Formula	Space group	Case	Functional	Remark	Result
Hf7TiC2N2	Pmm2	-	PBEsol	-	average DOS within approximately ±0.4 eV of the Fermi level 0.511 states/eV per atom
CoCuO₃	R-3, rhombohedral	neutral cobalt vacancy, 40-atom cell	LDA	-	average DOS within approximately ±0.4 eV of the Fermi level 0.854 states/eV per atom; spin polarization P close to the Fermi level -3.70 %; total magnetic moment per cell 2.45 Bohr magnetons; maximum spin magnetic moment on a single atom 0.494 Bohr magnetons
La5AgSn2	I4/mmm	neutral La-on-Ag antisite, 32-atom cell	PBEsol	-	average DOS within approximately ±0.4 eV of the Fermi level 1.076 states/eV per atom
Ca₄Bi₂Sb	I-42d, tetragonal	cadmium-on-bismuth substitution, 1 in 8	r2SCAN+D3(BJ)	-	average DOS within approximately ±0.4 eV of the Fermi level 0.382 states/eV per atom
ZrPd3	Pm-3m	neutral Zr vacancy, 32-atom cell	r2SCAN	doubtful: the average over energy may be far from the value at the Fermi level itself, and can even change the other way	average DOS within approximately ±0.4 eV of the Fermi level 0.202 states/eV per atom
SnHfNb₂S₈	P2/m, monoclinic	-	MS-B86bl	-	average DOS within approximately ±0.4 eV of the Fermi level 0.415 states/eV per atom
PtGaAl₄	Fddd, orthorhombic	neutral aluminum-on-gallium antisite, 24-atom cell	r2SCAN+SOC	-	average DOS within approximately ±0.4 eV of the Fermi level 0.230 states/eV per atom
ScZrP₂	R-3m, rhombohedral	neutral interstitial nitrogen atom, 52-atom cell	r2SCAN	-	average DOS within approximately ±0.4 eV of the Fermi level 0.316 states/eV per atom
Sc₂Rh₃Ga	P-3m1, trigonal	-	r2SCAN	-	average DOS within approximately ±0.4 eV of the Fermi level 0.283 states/eV per atom
Ba2Ir3O8	C2/m	N substituting for O (site 2 of 3), 1 in 16	r2SCAN+D3(BJ)-ATM	doubtful: the average over energy may be far from the value at the Fermi level itself, and can even change the other way	average DOS within approximately ±0.4 eV of the Fermi level 0.424 states/eV per atom
Si5C3	P3m1	neutral Si-on-C antisite (site 2 of 3), 32-atom cell	HSE06	-	average DOS within approximately ±0.4 eV of the Fermi level 0.106 states/eV per atom
1T-silicon ditelluride	P-3m1, trigonal	-	r2SCAN+D3(BJ)	-	average DOS within approximately ±0.4 eV of the Fermi level 0.384 states/eV per atom
Nb₅Ga₃	I4/mcm, tetragonal	-	HSE06	-	average DOS within approximately ±0.4 eV of the Fermi level 0.491 states/eV per atom
MoSi2-type Au₂Al	-	antimony-on-aluminum substitution, 1 in 9	HSEsol	-	average DOS within approximately ±0.4 eV of the Fermi level 0.228 states/eV per atom
L12 Pt₃Ag	Pm-3m, cubic	gold-on-platinum substitution, 1 in 24	r2SCAN+SOC	-	average DOS within approximately ±0.4 eV of the Fermi level 0.848 states/eV per atom
Ti₂SiSb₃	P-4m2, tetragonal	-	HSE06	-	average DOS within approximately ±0.4 eV of the Fermi level 0.313 states/eV per atom
Hf4FePt	P4/mcc	Ni substituting for Fe, 1 in 4	PBEsol	-	average DOS within approximately ±0.4 eV of the Fermi level 1.117 states/eV per atom
Ba₃Au₂Zn₂P₄	P-3m1, trigonal	copper-on-zinc substitution, 1 in 8	r2SCAN+SOC	-	average DOS within approximately ±0.4 eV of the Fermi level 0.100 states/eV per atom
Nb₃WSi₂C₆	P3m1, trigonal	neutral carbon vacancy (site 5 of 6), 36-atom cell	PBEsol	-	average DOS within approximately ±0.4 eV of the Fermi level 0.476 states/eV per atom
Ba2Sr3Al5Sn	P-6m2	Cd substituting for Al (3-fold site), 1 in 20	r2SCAN	doubtful	average DOS within approximately ±0.4 eV of the Fermi level 0.344 states/eV per atom
Sc₆O₅	C2/m, monoclinic	-	MS-PBEl	-	average DOS within approximately ±0.4 eV of the Fermi level 0.478 states/eV per atom
Sc₈C₂N₃	C2/m, monoclinic	silicon-on-carbon substitution, 1 in 4	r2SCAN	doubtful: the average over energy may be far from the value at the Fermi level itself, and can even change the other way	average DOS within approximately ±0.4 eV of the Fermi level 0.481 states/eV per atom
Li₂MgIn	Fm-3m, cubic	-	HSE06	-	average DOS within approximately ±0.4 eV of the Fermi level 0.254 states/eV per atom
SrNi₂Si	Pmmn, orthorhombic	-	LDA	-	average DOS within approximately ±0.4 eV of the Fermi level 0.486 states/eV per atom